| Compound | Case | Method | Average Rh-C bond distance [Å] | Shortest intermolecular hydrogen–hydrogen contact distance [Å] | Smallest intermolecular C–H separation [Å] | Shortest intermolecular carbon–carbon contact distance [Å] |
|---|---|---|---|---|---|---|
| solid Rh(C12H15Si)(cod) (C12H15Si has SMILES C[Si](C)(C)[c-]1ccc2ccccc21) | molecular crystal, space group Pbca, 8 formula units per primitive cell, hypothetical packing copied from the Co analogue | rev-vdW-DF2 | 2.218 | 2.16 | 2.75 | 3.38 |